Task: estimate the r2SCAN result for Sr2IrCu3Ge4 (P-4m2).
Answer: formation energy -0.42 eV atom⁻¹

Q: What does r2SCAN give for cubic Ra$_2$MgPaO$_6$ (Fm-3m)?
A: The formation energy is -3.10 eV atom⁻¹.

Task: estimate the r2SCAN+rVV10 result for monoclinic Li$_2$BaGeTeS$_3$ (Cm).
Answer: formation energy -1.33 eV atom⁻¹

Q: What does r2SCAN+rVV10 give for rhombohedral Tl$_2$PbBeCl$_6$ (R3)?
A: The formation energy is -1.35 eV atom⁻¹.

Task: estimate the r2SCAN result for monoclinic Li$_3$OsO$_4$ (P2/c).
Answer: formation energy -1.80 eV atom⁻¹

Task: estimate the r2SCAN result for tetragonal Hf$_4$CoRh$_3$ (I4/mmm).
Answer: formation energy -0.76 eV atom⁻¹

Q: What does r2SCAN give for trigonal SrRhAtO$_6$ (P312)?
A: The formation energy is -1.22 eV atom⁻¹.

Task: estimate the r2SCAN result for monoclinic Na$_2$CeCrSe$_4$ (P2/m).
Answer: formation energy -1.45 eV atom⁻¹

Q: What does r2SCAN give for Na3Ca2PaO6 (C2/m)?
A: The formation energy is -2.92 eV atom⁻¹.

Q: What does r2SCAN give for tetragonal CuAu$_5$Bi$_4$ (I4)?
A: The formation energy is 0.03 eV atom⁻¹.

Q: What does r2SCAN+rVV10 give for triclinic C$_{14}$H$_{28}$N$_2$O$_{12}$Zn (P-1)?
A: The formation energy is -0.63 eV atom⁻¹.

Q: What does r2SCAN give for trigonal Cs$_3$SrAs$_2$O$_6$ (P-3m1)?
A: The formation energy is -1.92 eV atom⁻¹.

Task: estimate the r2SCAN result for hexagonal Y$_3$IrPt$_2$Zn$_3$ (P-62m).
Answer: formation energy -0.93 eV atom⁻¹

Q: What does r2SCAN give for cubic LiGdRhSb (F-43m)?
A: The formation energy is -0.89 eV atom⁻¹.

Task: estimate the r2SCAN+rVV10 result for orthorhombic thorium diselenide (Pnma).
Answer: formation energy -2.04 eV atom⁻¹

Q: What does r2SCAN give for WCoPt14 (P4/mmm)?
A: The formation energy is -0.13 eV atom⁻¹.

Q: What does r2SCAN+U give for monoclinic Cs$_3$Tl$_2$PuO$_6$ (C2/m)?
A: The formation energy is -1.76 eV atom⁻¹.

Task: estimate the r2SCAN result for tetragonal ScCuAg (P4/mmm).
Answer: formation energy -0.24 eV atom⁻¹

Task: estimate the r2SCAN result for tetragonal Zr$_{12}$TiIn$_3$ (P4/mmm).
Answer: formation energy -0.20 eV atom⁻¹

Task: estimate the r2SCAN result for monoclinic YAlGeO$_5$ (C2/c).
Answer: formation energy -2.95 eV atom⁻¹

Task: estimate the r2SCAN result for orthorhombic V$_{12}$Ge$_3$As (Pmmm).
Answer: formation energy -0.42 eV atom⁻¹

Q: What does r2SCAN+rVV10 give for Fr2IF (P4/nmm)?
A: The formation energy is -2.27 eV atom⁻¹.

Q: What does r2SCAN give for tetragonal NbAuZn$_2$ (P4/mmm)?
A: The formation energy is -0.17 eV atom⁻¹.

Task: estimate the r2SCAN result for tetragonal sodium bismuth tungstate (I-4).
Answer: formation energy -2.16 eV atom⁻¹

Q: What does r2SCAN give for monoclinic LaCm$_2$N$_3$ (C2/m)?
A: The formation energy is -1.54 eV atom⁻¹.

Q: What does r2SCAN give for NiSe (P42/mnm)?
A: The formation energy is -0.29 eV atom⁻¹.
In experiments on NiSe (phase not stated), the formation enthalpy is -14.7 kcal/mol (precipitated).

Q: What does r2SCAN+rVV10 give for C15H9BrCl2O (P-1)?
A: The formation energy is -0.05 eV atom⁻¹.

Task: estimate the r2SCAN+rVV10 result for trigonal InPu$_2$Cl$_6$ (P-31m).
Answer: formation energy -2.08 eV atom⁻¹

Task: estimate the r2SCAN result for orthorhombic Sc$_5$Au$_2$In$_4$ (Pbam).
Answer: formation energy -0.69 eV atom⁻¹

Q: What does r2SCAN give for tetragonal CaLaPd$_5$P$_2$ (P4/mmm)?
A: The formation energy is -0.93 eV atom⁻¹.

Task: estimate the r2SCAN result for SrAg3Si (P4/nmm).
Answer: formation energy -0.23 eV atom⁻¹

Q: What does r2SCAN+U give for orthorhombic ZnMnO$_2$ (Pna2$_1$)?
A: The formation energy is -1.83 eV atom⁻¹.